First-principles data

Calculations on a single Br atom inserted into amorphous Ti42Si8N50 (ensemble average over cells, no zero-point contribution) with RPBE on rescaled r²SCAN geometries (remark: not checked against measurements; the glass itself settled at a site, which makes this unsure; a most stable site has a host atom moved to another place, and a lower one may have been missed; a cell of the glass isn't fully settled; a site's energy may be too low, if the glass itself settled; a learned potential made the glass) yield an E_sol (most stable site, per atom, vs. Br2 gas) of -0.57 eV. Calculations on Si incorporated on the Hf sublattice neighboring Ti incorporated on the Hf sublattice (Si_{Hf}–Ti_{Hf}) in monoclinic HfO2 (P2_1/c, No. 14) (q = -1, S = 1/2, approximately C1 symmetry) with DD-PBE0 on HSE06 geometries yield a N↑ − N↓ summed over all Hf atoms of 0.02 electrons, a N↑ − N↓ summed over all O atoms of 0.08 electrons, a N↑ − N↓ summed over all Si atoms of 0.00 electrons and a N↑ − N↓ summed over all Ti atoms of 0.90 electrons. Calculations on the recoil ejection of MoF from the surface of single-layer MoS2 in which S has been replaced by F at a density of 1.4 per square nanometre (15.72 eV outward normal kick, whole MoF moiety with shared ligands, anchored by 5 Mo-S and 2 F-Mo bonds, Mo 1.58 Å below the highest atom, 1.40 nm² cell, 0 K, 1 trajectory) with r²SCAN molecular dynamics yield a change in MoF height from 0 to 109.09 fs of 3.51 Å, a change in MoF height from 0 to 132.84 fs of 4.05 Å, a change in MoF height from 0 to 158.99 fs of 4.55 Å, a change in MoF height from 0 to 191.4 fs of 5.04 Å, a change in MoF height from 0 to 230.63 fs of 5.51 Å and a change in MoF height from 0 to 282.94 fs of 6.02 Å. With r²SCAN-D4//ωB97X-D3(BJ), we obtain for the post-reaction complex of the ligand exchange WH(CH3)5 + AlH3 → WH2(CH3)4 + AlH2(CH3) in the gas phase (2S+1 = 1) (remark: not checked against measurements) a H_rel (298 K, separated reactants as zero) of -209.6 kJ/mol. Calculations on an O atom (bonded to 3 Ga; 2.58 Å from the defect) at an O vacancy (charge +2; the missing O was bonded to 1 In and 2 Ga; nearest metals Ga at 2.0 Å, Ga at 2.3 Å, In at 2.5 Å, Ga at 2.9 Å and Ga at 3.1 Å) in amorphous ternary oxide containing indium and gallium in a mole ratio of 1 to 2 with DFT-r2SCAN (remark: not checked against measurements; a learned potential made the glass; without the cell's charged background, about 0.2 eV higher per unit of positive charge; with the core hole its sign may differ) yield an initial-state contribution to the O 1s binding energy shift from the average over O atoms in the defect-free film of 0.58 eV and a ΔE_B(O 1s, initial state) with respect to the same site in the defect-free cell of 0.35 eV. With transition-state theory with Eckart tunneling on r²SCAN-D4//ωB97X-D3(BJ), we obtain for the oxidative addition Ni(CO)3(g) + H2S(g) → NiH(SH)(CO)3(g) (remark: the same calculation in ωB97M-V missed its lab check on rates; may be far slower at low pressure) a log10 k_HPL at 100 °C (k in cm³/molecule/s) of -25.2, a log10 k_HPL at 200 °C (k in cm³/molecule/s) of -22.6, a log10 k_HPL at 300 °C (k in cm³/molecule/s) of -20.8 and a log10 k_HPL at 400 °C (k in cm³/molecule/s) of -19.6. Calculations on inward hopping of Cl at the Ti (0001) facet (chlorine at 1.9 atoms per nm², moving from its lowest energy minimum at depths up to 2.15 Å to its lowest at depths of 2.15 to 4.3 Å) with r²SCAN+rVV10 on rescaled rev-vdW-DF2 geometries (remark: not checked against measurements; magnetic, but relaxed without spin; a whole plane shifted sideways, so it may depend on the slab's size; not the effective barrier, as the route passes a lower minimum that would trap the atom) yield an energy of the saddle point relative to the starting site, without zero-point energy of 1.41 eV. Calculations on AlAs:Si (F-43m, N_Si = 6.8×10²⁰ cm⁻³, 3.12% of As sites) (without spin-orbit coupling, periodic arrangement of neutral dopant atoms, undoped bulk r2SCAN cell dimensions) with TASK on r²SCAN geometries (remark: not checked against measurements; the mass is rough, as the band is strongly mixed) yield a doped-to-undoped band velocity ratio at the Fermi surface, corrected for supercell band folding of 0.99. With LAK on r²SCAN geometries, we obtain for an O atom (bonded to 1 In, 1 Ga and 1 Zn; 2.57 Å from the defect) at an O vacancy holding one H (charge -1; as H on metal; the missing O was bonded to 2 In and 2 Zn; nearest metals In at 1.7 Å, Zn at 1.9 Å, In at 2.1 Å, Zn at 2.4 Å and Ga at 3.4 Å) in a-InGaZnO4 (cooling rate 3 K/ps) (remark: such values missed their lab check; a learned potential made the glass; it may ionize in a larger cell; metals trap two of the electrons, and in HSE06 such forms are almost never as stable as charge +1) an oxygen-17 quadrupolar coupling C_Q of 4.16 MHz. With DFT-HSE06, we obtain for a Zn substitutional neighboring a Cr interstitial (Zn_{Si}–Cr_{i}) in Si (charge +1, spin 3/2, about C3v symmetry, nucleus: Cr with 1 Zn at 2.45 Å and 9 Si at 2.57 to 2.87 Å, part of the defect and with the most spin) (remark: transition-metal guests' couplings missed their lab check; may be spin-contaminated; the orbital term is left out, and may be large) a smallest-magnitude principal value of the ⁵³Cr hyperfine tensor of 16.0 MHz, an intermediate-magnitude principal value of the ⁵³Cr hyperfine tensor of 16.0 MHz, a ⁵³Cr principal hyperfine coupling constant (largest in magnitude) of 20.5 MHz and a core contribution to the hyperfine constant A_iso(⁵³Cr) of 64.8 MHz. With rev-vdW-DF2, we obtain for an ordered monolayer of the sulfonic acid C4H10O3S (R-SO3H → RSO3* + ½ H2, R = butyl) on clean NiAl(110) surface (packing density 4.33 molecules/nm², 1 per supercell) (remark: this kind of calculation missed its lab check; such changes were mostly too negative) a ΔWF upon coating of -1.40 eV. Calculations on an I atom (bonded to Ge of the surface) of reacted SiH2I2 (split into H3IO2Si (with H2O2 from the slab, with no bond to the surface), H (on Ge) and I (on Ge)) on (2×1)-reconstructed Ge(100) surface with one Ge–OH and one Ge–H per dimer, all Ge–OH on the same side of the row (areal coverage of 0.78 per square nanometer) with r²SCAN+rVV10 (remark: other products may be lower) yield a length of the I-Ge bond to the substrate of 2.59 Å and a height above the topmost non-hydrogen atom of the adsorbate-free surface of 0.7 Å. With DFT-r2SCAN, we obtain for a substrate-free layer, 3.04 nm thick, parallel to the (112) plane of TaP (I4_1md, No. 109) (28 atomic planes, top and bottom surfaces differ, upper one terminated by Ta) (remark: this method missed its lab check on elements' work functions; magnetic here, unlike the bulk, perhaps spuriously) an average work function of the top and bottom surfaces of 4.15 eV. With PBEsol on HSE06 geometries, we obtain for N incorporated on the O sublattice neighboring Sc incorporated on the Hf sublattice (N_{O}–Sc_{Hf}) in ordered Hf0.5Zr0.5O2 (Pc, No. 7) (polar orthorhombic phase, Hf and Zr in alternate (001) planes, charge +1, spin 1/2, on the O site with 2 Hf and 1 Zr at a mean 2.11 Å, about C1 symmetry, nucleus: Zr with 7 O at 2.04 to 2.44 Å, 3.25 Å from the atom with the most spin) (remark: the isotropic part lacks core polarization) a b(⁹¹Zr) (axial hf coupling, A∥ = a + 2b) of -2.59 MHz. With r²SCAN + one-dimensional multiphonon theory with HSE06 coupling, we obtain for B on C's site next to Mg on Si's site in 4H-SiC (P63mc) (on the quasi-cubic site of C and the quasi-cubic site of Si, net spin 0 μB at charge -1 and 1 μB at charge -2, in a metastable form at charge -1) (remark: other routes probably dominate; depends on where the coupling is taken; such values missed their lab check badly, and real capture can be far faster) a hole trapping cross-section at 300 K, direct multiphonon mechanism, trap charge -2 before capture of 1.3e-20 cm². With harmonic transition-state theory on optB88-vdW//rev-vdW-DF2, we obtain for the reaction HfHCpCl2* → HfHCl2* + (Cp)* on Hf/N-terminated HfN(100) (remark: the same calculation in rev-vdW-DF2 missed its lab check on barriers; DFT didn't follow the whole path) a base-10 logarithm of the forward reaction rate constant in s⁻¹ at 200 °C of -0.9, a base-10 logarithm of the forward reaction rate constant in s⁻¹ at 300 °C of 1.6, a base-10 logarithm of the forward reaction rate constant in s⁻¹ at 400 °C of 3.3 and a base-10 logarithm of the per-site reverse rate constant in s⁻¹ at 300 °C and unit coverages of 5.9.